r²SCAN predicts that ZrTa3Nb4 (P4/mmm) has a mean Bader basin volume (Zr) of 15.6 Å³, a mean Bader basin volume (Ta) of 19.8 Å³ and a mean Bader basin volume (Nb) of 18.4 Å³.